amorphous indium zinc oxide with an atomic In:Zn ratio of 2:1, O atom (bonded to 4 In; 2.82 Å from the defect) at an O vacancy holding one H (charge -1; as H on metal; the missing O was bonded to 3 In; nearest metals In at 1.7 Å, In at 1.9 Å, In at 2.2 Å, In at 3.3 Å and In at 3.7 Å) | r2SCAN (remark: not checked against measurements; a learned potential made the glass; it may ionize in a larger cell; metals trap two of the electrons, and in HSE06 such forms are almost never as stable as charge +1; without the cell's charged background, about 0.2 eV higher per unit of positive charge; with the core hole its sign may differ) | initial-state O 1s binding-energy shift (relative to its element's mean in the defect-free film) 0.20 eV | initial-state O 1s binding-energy shift (relative to the same atom without the defect) -0.08 eV
amorphous Ta2O5 with 4.7 OH per nm², C atom (in C6H17HfN2O; bonded to 2 H, N and C; one of 2 alike) of the adsorbed product of the step O-Hf(NEtMe)3* + H2O → O-Hf(NEtMe)2(OH)* + HNEtMe (earlier: Hf(NEtMe)4 binds at O-H and loses NEtMe as HNEtMe), coverage 0.79 per nm² | HSE06 ΔSCF on r2SCAN+rVV10 geometries (remark: not checked against measurements; one small patch, and a learned potential made the glass; the surface is metastable, as it has a lower form; the product may have lower forms) | core-level C 1s binding-energy shift (relative to C bonded to 2 H, N and C in gaseous Hf(NEtMe)4) -0.81 eV
TiN in Fm-3m, B step (close-packed, with a triangular microfacet) on the Ti-ended (111) surface, unreconstructed, one layer high, from the vicinal (221) surface with terraces 8.6 Å wide, second lowest-energy edge termination in PBEsol at midway chemical potentials, whose least coordinated atom is Ti with 2 neighbours, with 0.33 fewer N atoms per period than the crystal and its terraces would have | LDA on rescaled PBEsol geometries (remark: the same calculation in r2SCAN+rVV10 missed its lab check; the unreconstructed terrace may be unstable against steps) | step formation energy per period (chemical potentials midway between the pure elements' limits) 938 meV | step formation energy per length (chemical potentials midway between the pure elements' limits) 317.3 meV/Å | step formation energy per period (Ti-rich, at pure Ti's chemical potential) 212 meV | step formation energy per period (N-rich, at pure N's chemical potential) 1664 meV
the aqueous cleavage of the Si-N bond of Si(NH2)2F-NHSiH3 (a cluster model of silicon nitride) by HCl, 3 further explicit waters, etchant at 1 mol/L, its parts already together, associative path | r2SCAN-D4/SMD//B3LYP-D4 (remark: this method missed its lab check; the change with temperature is unreliable; probably overstates the barrier, as another protonated group would leave first; another of the molecules may react from a side branch more easily; ωB97M-V's Si-N barriers are far below those from measured etch rates) | log10 of the Eyring rate per bond in s⁻¹ (80 °C, 1 mol/L of preassociated etchant) 1.7
the aqueous cleavage of the Si-H bond of Si(SiH3)(OH)2-H (a cluster model of silicon) by HF with H3O⁺, 3 further explicit waters, etchant at 1 mol/L, its parts already together, associative path | ωB97M-V/SMD//B3LYP-D4 (remark: this method missed its lab check) | gas-phase electronic part of the Gibbs energy barrier at 25 °C 42.5 kJ/mol | continuum solvation part of the Gibbs energy barrier at 25 °C -32.7 kJ/mol | zero-point part of the Gibbs energy barrier at 25 °C 5.3 kJ/mol | thermal enthalpy part of the Gibbs energy barrier at 25 °C -0.1 kJ/mol | entropic (-TΔS) part of the Gibbs energy barrier at 25 °C 52.5 kJ/mol
the reaction NiCp(NO)* → Ni(Cp)* + NO* on Ni-terminated δ-Ni2Si(100) (axes b < a < c) precovered with 13.4 Si per nm², 1.05 nm² cell | harmonic transition-state theory on RPBE//rev-vdW-DF2 (remark: may be too fast, as any rise to the separated fragments isn't counted) | log10 of the reaction probability per collision from the gas (300 °C) -0.2
the reaction Al(CH3CH(CH2)CH3)2(dmap)* → Al(CH3CH(CH2)CH3)(dmap)* + CH3CH(CH2)CH3* on Al-terminated Ni2Al3(10-11), dmap: 1-dimethylamino-2-propoxide | rev-vdW-DF2 | Al-C distance in the transition state (breaking bond) 2.50 Å | magnitude of the transition state's imaginary frequency (rigid slab) 49 cm-1 | net Bader charge on the adsorbate in the transition state -1.52 e | zero-point correction to the forward barrier 0.02 eV
free-standing (001) slab of tetragonal (P42/nmc) ZrO2 with 6 cation layers, indexed with a = 3.6 Å, b = 3.6 Å, c = 5.2 Å, coverage of 2 HF per 26 Å² on each surface | PBEsol on r2SCAN+rVV10 geometries (remark: not checked against measurements; the bare film is only metastable; it may have no barrier to the lower form; only metastable) | energy change from the bare film (per HF taken up, negative if favorable) -1.523 eV
c-In2O3, Ru_In defect, charge +1, spin 1, on the In site with 6 O at a mean 2.18 Å, about Ci symmetry, nucleus: In with 6 O at 2.12 to 2.29 Å, 3.34 Å from the atom with the most spin, mean of 2 alike | r2SCAN on HSE06 geometries (remark: the isotropic part lacks core polarization) | isotropic ¹¹⁵In hyperfine coupling a 86.2 MHz | axial ¹¹⁵In hyperfine coupling b (A∥ = a + 2b) 3.16 MHz
ZrHfO4 in Pc, (Al_Zr–Ga_Hf) defect complex, polar orthorhombic phase, Hf and Zr in alternate (001) planes, charge -1, spin 1/2, about C1 symmetry, nucleus: Al with 6 O at 1.92 to 2.00 Å, part of the defect, 1.95 Å from the atom with the most spin | HSE06 (remark: this charge is never the stable one; the isotropic part lacks core polarization) | isotropic ²⁷Al hyperfine coupling a -24.5 MHz | axial ²⁷Al hyperfine coupling b (A∥ = a + 2b) 1.04 MHz
ZrSiO4 in I41/amd, P on Si's site next to a vacancy of Si, charge -3, Cs symmetry, local vibrational mode: the only one | RPBE at r2SCAN's lattice (remark: its lab check passed, but had no case like this; may lie within the host's longitudinal optical band) | harmonic wavenumber 1119 cm-1
CeO2 in Fm-3m, fluorite, sheared on the (001) plane in the [100] direction, all other stresses relaxed to zero | r2SCAN (remark: past the first instability in r2SCAN) | distance between the Ce-O neighbours that the load stretches most (at 49% shear strain) 2.922 Å
Ir interstitial in a-Na2Si2O5, q = 0, average of the lowest-energy sites of the cells | DD-PBE0 on r2SCAN geometries (remark: not checked against measurements; a learned potential made the glass) | solution energy (against a free Ir atom) -2.24 eV
gas-phase dissociative ionization e⁻ + Si(CH2tBu)F3 → SiF3⁺ + CH2tBu + 2 e⁻ | CCSD(T)//ωB97X-D3(BJ) (remark: not checked against measurements) | thermochemical threshold energy at 0 K 13.33 eV
cubic Y2O3, Si_Y defect, at the Y site with 6 O neighbors (average distance 2.28 Å), spin moment 1 μB in the 0 charge state and 0 μB in the -1 charge state, with the 0 charge state in a metastable structure | r2SCAN (remark: it has rearranged away from the named sites; one charge is never the lowest (negative U); the host also self-traps holes; such barriers missed their lab check, and real ones can be far lower) | Marcus capture barrier (hole capture at charge -1) 0.51 eV
gaseous Ti(NMe2)2(OH), name: bis(dimethylamido)(hydroxo)titanium | binary-encounter-Bethe (BEB) theory on G0W0 levels//ωB97X-D3(BJ) (remark: not checked against measurements) | peak total electron-impact ionization cross section 24.1 Å² | electron energy at the peak of the ionization cross section 76 eV
F segregant at the Ti-terminated Cu(111)/TiN(111) coincidence interface, one impurity atom per 0.66 nm², near-coincidence match of 4:3 surface cells, in-plane rotation 30°, misfit accommodated by straining TiN -2.4% and -2.4% | r2SCAN (remark: this method missed its lab check; an idealized interface, with no sites tried inside the TiN; the conductor would break within itself first) | Rice-Wang change in the work of separation per solute atom (negative if embrittling) (solute on the Cu fracture surface) -0.79 eV | change in the work of separation per area (solute on the Cu fracture surface) -0.19 J/m²
wurtzite GaN in P63mc, (B_Ga–Sc_Ga) defect complex, charge +1, spin 1/2, about Cs symmetry, nucleus: N with 4 Ga at 1.93 to 1.96 Å, 2.98 Å from the atom with the most spin, mean of 2 alike | HSE06 | isotropic ¹⁴N hyperfine coupling a 3.94 MHz | axial ¹⁴N hyperfine coupling b (A∥ = a + 2b) 2.61 MHz | quadrupole coupling eQVzz/h of ¹⁴N 0.16 MHz | field-gradient asymmetry η 0.55 | net spin on the atom (in its Voronoi cell) 0.045 electrons | net s spin on the atom (in its PAW sphere) 0.002 electrons
ZnMgSe2 in P-4m2, Li_Mg defect, atomically ordered alloy, growth limit most favourable to defect formation, lithium and magnesium chemical potentials of -2.1 and -2.88 eV, respectively, measured from the elements | r2SCAN+rVV10 with HSE06 band edges + a polaron self-interaction correction (remark: not checked against measurements) | formation energy with Fermi level at valence band top (charge 0) 1.00 eV
isolated Cu adatom on Ru(0001) covered with 0.25 ML of N | transition-state theory on RPBE (remark: not checked against measurements; the added element's arrangement is assumed; the prefactor is assumed, and may be tenfold off) | rate per path of hopping in the easiest direction (25 °C) 1.2e+09 s⁻¹ | rate per path of hopping in the easiest direction (100 °C) 8.3e+09 s⁻¹ | rate per path of hopping in the easiest direction (250 °C) 8.3e+10 s⁻¹ | rate per path of hopping in the easiest direction (400 °C) 3.2e+11 s⁻¹
AlGa3P4 in P-43m, Sb_P defect, ordered compound, μi set to the pure elements | HSE06 (remark: not checked against measurements) | formation energy with Fermi level in mid gap 1.20 eV | most stable charge with Fermi level in mid gap 0.00 e | formation energy with Fermi level at valence band top (charge 0) 1.20 eV
m-HfO2(001)/a-SiO2 heterostructure, O atom (bonded to 3 Hf at 2.02 to 2.09 Å; 2.5 Å from the defect's centre; 3.3 Å into the monoclinic HfO2 from the interface) at an O vacancy (charge -1; spin moment 1 μB; 2.5 Å into the monoclinic HfO2 from the interface) in a stack | HSE06 ΔSCF (remark: atoms' shifts narrowly missed their lab check; one small model of the interface; the mean of any spin-split line) | core-level O 1s binding-energy shift (relative to the same atom without the defect) -0.34 eV
amorphous hydrogenated silicon carbide (a-SiC:H) containing 42 at.% hydrogen (Si40C44H60 model), reaction Si-Si + CH3OH → Si-OCH3 + H-Si of one molecule with one Si-Si bond, attack on Si bonded to 3 C and 1 Si at one representative 2.38 Å bond, displacing Si bonded to 3 C and 1 Si at 97°, 109° and 115° to the breaking bond | rev-vdW-DF2 on r2SCAN+rVV10 geometries (remark: not checked against measurements; the glass is a bond-switching model) | energy of the molecule beside the bond before it reacts (relative to the free gas and the empty glass) -0.65 eV
Br-covered Pd(111) at a coverage of 7.6 Br atoms/nm², starting from the clean surface, reaction HBr(g) → Br(surface) + 1/2 H2(g), A = 0.79 nm² per surface cell | RPBE//r2SCAN+rVV10 (remark: r2SCAN+rVV10 missed its lab check; a rebuilt layer, which a real surface needn't reach; its electronic state is in doubt; r2SCAN+rVV10's magnetism here may be an artefact) | mean reaction energy (from zero up to this coverage) -0.31 eV